DFT results

Task: estimate the DFT (LDA) result for WTiSi (P-62m, No. 189).
Answer: density of electronic states g(E) within roughly 0.2 eV on either side of the Fermi level 0.883 states/eV per atom

Task: estimate the revTPSS result for Fe5Pd (P-3m1).
Answer: density of electronic states g(E) within roughly 0.2 eV on either side of the Fermi level 0.872 states/eV per atom, spin polarization P close to the Fermi level -62.53 % and maximum site-projected spin moment 2.841 μ_B

Task: estimate the DFT (LDA) result for MoTaGeSi$_{3}$ (Amm2, No. 38).
Answer: density of electronic states g(E) within roughly 0.2 eV on either side of the Fermi level 0.271 states/eV per atom

Q: What does DFT-PBEsol give for MoZrHf$_{2}$N$_{4}$ (P4mm, No. 99)?
A: The density of electronic states g(E) within roughly 0.2 eV on either side of the Fermi level is 0.467 states/eV per atom.